Computed values

According to PW91, boron thiophosphate (100) (space group I-4, No. 82) (13.2 Å thick) (remark: doubtful: it includes the strain energy of another functional's geometry) has a surface energy γ of 0.47 J/m^2.

According to PET-MAD-S 1.6 (machine-learned potential), the (100) surface of Sc3Al2N5 (space group C2/m) (6.9 Å film) has a surface energy γ of 2.09 J/m^2.

At the PW91 level, MoIr (11-20) (space group P-6m2, No. 187) (8.3 Å thick) (remark: doubtful: it includes the strain energy of another functional's geometry) shows a surface energy γ of 3.17 J/m^2.

At the DFT-PBE level, the (11-20) surface of GaBNSb (space group R3m) (7.0 Å film) (remark: doubtful: it includes the strain energy of another functional's geometry) shows a surface energy γ of 0.30 J/m^2.

According to PET-OMat-S (machine-learned potential), α-moly disilicide (001) (15.6 Å thick) has a surface energy γ of 2.12 J/m^2.

At the PW91 level, L12 ScIn3 (111) (7.7 Å thick) (remark: doubtful: it includes the strain energy of another functional's geometry) shows a surface energy γ of 0.60 J/m^2.

Experimentally, Ti (P63/mmc) has a mean surface energy of 1.7 J/m². According to MEAM (force field), hexagonal close-packed titanium (0001) (18.3 Å thick) has a surface energy γ of 2.14 J/m^2.

At the DFT-PBEsol level, the (10-10) surface of WN (space group P63/mmc) (7.3 Å film) shows a surface energy γ of 2.35 J/m^2.

At the MACE-MPA-0 (machine-learned potential) level, TaAsP (010) (space group C2/m, No. 12) (8.3 Å thick) shows a surface energy γ of 1.62 J/m^2.

According to MEAM (force field), the (11-20) surface of MnFe3 (space group P-6m2) (4.9 Å film) has a surface energy γ of 2.15 J/m^2.

At the DFT (r2SCAN) level, Li2PbGeS4 (100) (space group I-42m, No. 121) (9.7 Å thick) shows a surface energy γ of 0.46 J/m^2.

At the DFT (r2SCAN) level, the (100) surface of TiMo (space group Cmmm) (11.1 Å film) (remark: doubtful: it includes the strain energy of another functional's geometry) shows a surface energy γ of 2.64 J/m^2.

In the lab, HfC (phase not stated) shows a mean surface energy of 2.13 J/m² (1723 K, multiphase equilibrium). At the WC level, rock-salt hafnium(IV) carbide (001) (9.3 Å thick) (remark: doubtful: it includes the strain energy of another functional's geometry) shows a surface energy γ of 1.97 J/m^2.

At the DFT-PBEsol level, ordered In0.5Al0.5P (010) (space group Cm, No. 8) (8.0 Å thick) shows a surface energy γ of 0.73 J/m^2.

In the lab, SiO2 (amorphous) shows a mean surface energy of 0.26 J/m² (296 K, total surface energy (enthalpy), heat of solution). According to PET-OMAD-S (machine-learned potential), the (110) face of orthorhombic tridymite (silicon(IV) oxide) (space group C222_1, No. 20) (13.1 Å thick) has a surface energy γ of 1.80 J/m^2.

At the DFT-PBE level, Al2CS (11-20) (space group R-3m, No. 166) (6.4 Å thick) shows a surface energy γ of 1.42 J/m^2.

According to DFT-PBEsol, TiCrC2 (11-20) (space group R-3m, No. 166) (8.8 Å thick) (remark: doubtful) has a surface energy γ of 3.07 J/m^2.

According to DFT-PBE, the (11-20) surface of MgCdSe2 (space group P3m1) (4.3 Å film) has a surface energy γ of 0.28 J/m^2.

According to PBE+D3(BJ), the (010) surface of Sr3P4 (space group Fdd2) (12.9 Å film) (remark: doubtful: it includes the strain energy of another functional's geometry) has a surface energy γ of 0.75 J/m^2.

In the lab, MgO (Fm-3m) shows a mean surface energy of 1 J/m² (298 K, in vacuum). At the DFT (r2SCAN) level, magnesium monoxide (110) (space group Fm-3m, No. 225) (4.5 Å thick) shows a surface energy γ of 2.61 J/m^2.

According to WC, ordered Mg0.5Zn0.5O (11-20) (space group P3m1, No. 156) (9.8 Å thick) (remark: doubtful: it includes the strain energy of another functional's geometry) has a surface energy γ of 1.21 J/m^2.

At the DFT (r2SCAN) level, lutetium oxide fluoride (0001) (space group R-3m, No. 166) (18.6 Å thick) shows a surface energy γ of 1.20 J/m^2.

At the PET-MAD-S 1.6 (machine-learned potential) level, the (100) surface of Hf4N3 (space group I4/mmm) (6.7 Å film) shows a surface energy γ of 1.81 J/m^2.

According to DFT (LDA), TiGeSi (001) (space group C2/c, No. 15) (10.8 Å thick) (remark: doubtful: it includes the strain energy of another functional's geometry) has a surface energy γ of 2.05 J/m^2.